DFT results

compound & symmetry & system & theory & result & measured \\
\hline
rutile-type zirconia & - & - & r2SCAN & lowest optical phonon at the zone centre (negative if imaginary) 119.8 cm⁻¹; mean lattice thermal conductivity at 300 K 18.75 W/(m K); lattice thermal conductivity across the c axis at 300 K 16.90 W/(m K); lattice thermal conductivity along the c axis at 300 K 22.46 W/(m K); mean lattice thermal conductivity at 300 K with a single isotope of each element 19.03 W/(m K) & ZrO2 (phase not stated): thermal conductivity = 2 W/(m K) (typical value), thermal conductivity = 2 W/(m K) (ceramic, stabilised), thermal conductivity = 1.97 W/(m K) (crucible material) \\
trigonal Ga$_2$PAs & P3m1 & +2.25% shear strain between [11-20] and [1-100] & MACE-MPA-0+D3(BJ) (machine-learned potential) & lowest optical phonon at the zone centre (negative if imaginary) 40.31 cm⁻¹ & - \\
monoclinic HgCdZn$_2$S$_3$Se & Pm & -1.2% biaxial strain in the (001) plane & HSE06 & lowest optical phonon at the zone centre (negative if imaginary) 29.93 cm⁻¹ & - \\
CaLaNi2As2 & P-3m1 & - & HSE06 & lowest optical phonon at the zone centre (negative if imaginary) 88.37 cm⁻¹ & - \\
tetragonal Al$_4$TiAg$_3$ & P4/mmm & - & MACE-MPA-0 (machine-learned potential) & lowest optical phonon at the zone centre (negative if imaginary) 27.60 cm⁻¹ & - \\
InGa2BP4 & R3m & - & GFN1-xTB (tight binding) & lowest optical phonon at the zone centre (negative if imaginary) 43.78 cm⁻¹ & - \\
alpha-PbO2 & Pbcn & +0.5% uniaxial strain along [100] & PBEsol & lowest optical phonon at the zone centre (negative if imaginary) 77.42 cm⁻¹ & - \\
cubic SnPt$_4$Zr & F$\bar{4}$3m & on the lattice of ZrNi4Sn & HSE06 & lowest optical phonon at the zone centre (negative if imaginary) -119.3 cm⁻¹ & - \\
hexagonal GaZnTi & P$\bar{6}$m2 & - & optPBE-vdW & lowest optical phonon at the zone centre (negative if imaginary) 74.24 cm⁻¹ & - \\
cubic FeBaO$_3$ & - & at 6 GPa & r2SCAN & lowest optical phonon at the zone centre (negative if imaginary) 165.5 cm⁻¹ & - \\
orthorhombic CrNb$_7$ & Cmmm & - & PBEsol & lowest optical phonon at the zone centre (negative if imaginary) 107.7 cm⁻¹ & - \\
trigonal Al$_2$InGaO$_6$ & P$\bar{3}$m1 & - & SevenNet-l3i5 (machine-learned potential) & lowest optical phonon at the zone centre (negative if imaginary) 94.90 cm⁻¹ & - \\
Zn2Pb2SeSTe2 & Pm, No. 6 & - & HSE06 & lowest optical phonon at the zone centre (negative if imaginary) 34.72 cm⁻¹ & - \\
RbKLi2Se2 & P4mm & - & MACE-MPA-0 (machine-learned potential) & lowest optical phonon at the zone centre (negative if imaginary) 76.41 cm⁻¹ & - \\
orthorhombic CdMg$_7$O$_8$ & Pmmm & - & PBEsol & lowest optical phonon at the zone centre (negative if imaginary) 121.0 cm⁻¹; mean lattice thermal conductivity at 300 K 11.45 W/(m K); mean lattice thermal conductivity at 300 K with a single isotope of each element 11.79 W/(m K) & - \\
tetragonal GeSi$_2$C$_2$Sn & I$\bar{4}$m2 & - & PET-OMat-S (machine-learned potential) & lowest optical phonon at the zone centre (negative if imaginary) 129.1 cm⁻¹ & - \\